Simulation summary

Crystal  System  Method  Remark  Valence band maximum below the vacuum level [eV]
Ge2SeTe  isolated sheet, -0.75% biaxial strain in its plane  HLE17  doubtful  5.30
SnZnSe2  sheet, +3.6% biaxial strain in its plane  r2SCAN  doubtful  5.69
magnesium chloride  isolated sheet, -0.5% biaxial strain in its plane  TASK  -  8.88
indium monotelluride  isolated sheet  r2SCAN  -  5.65
arsenic selenide  isolated sheet, +2.4% biaxial strain in its plane  HSE06@PBE  -  5.53
zinc chloride  isolated sheet  PBEsol  -  7.74
platinum dioxide  isolated sheet, on the lattice of SnO2  LDA  -  7.06
SnGeS3  isolated sheet  SCAN  -  6.01
copper(II) chloride  isolated sheet, +2.4% uniaxial strain in its plane, at right angles to a shortest lattice vector, other dimensions held  r2SCAN+D4  -  7.11
SnSiS2Se2  sheet  PBEsol  -  6.06
GeBiSbS4  isolated sheet  sX-LDA  doubtful  6.48
Pt3S2Te2Se2  sheet, +2% biaxial strain in its plane  r2SCAN  -  5.56
Sn2SeTe  isolated sheet  LDA  -  4.23
ZrS2  sheet  HSE06@PBE  -  7.03
antimony sulfide  isolated sheet, +1.6% uniaxial strain along a shortest lattice vector  TPSS  -  5.57
AgAs2BiSe6  isolated sheet  revTPSS  doubtful  5.77
AlB3N2P2  isolated sheet  r2SCAN  doubtful  5.54
Hf4ZrSe10  isolated sheet, +0.75% biaxial strain in its plane  LDA  -  5.89
cadmium bromide  isolated sheet  r2SCAN  -  7.64
AlSe  sheet, +2% biaxial strain in its plane  rev-vdW-DF2  -  6.02
ZrSe3  sheet, +4.8% biaxial strain in its plane  SCAN  -  5.78
SnGeO4  isolated sheet  HSE06  -  9.64
NbSe2Cl2  isolated sheet, +2% uniaxial strain in its plane, at right angles to a shortest lattice vector  r2SCAN  -  5.49
As5P  sheet  LDA  doubtful  4.25
bismuth tellurochloride  isolated sheet  r2SCAN  doubtful  6.17
SnGeBi4Se8  isolated sheet  HSEsol  doubtful  6.03
titanium trichloride  isolated sheet  HSEsol  doubtful: this k-mesh is coarse for a metal  6.94
CdSn5O6  isolated sheet, -0.8% biaxial strain in its plane  LDA  doubtful  5.08
tin disulfide  isolated sheet, -2.4% biaxial strain in its plane  r2SCAN  -  6.91